Computed values

compound & system & functional & remark & electron affinity [eV] \\
\hline
Zr2Se3Te & sheet & HISS & - & 4.98 \\
YZnPS & arsenic on the sulfur site in a sheet, sublattice concentration 1/8 & r2SCAN+D3(BJ)-ATM & doubtful & 5.94 \\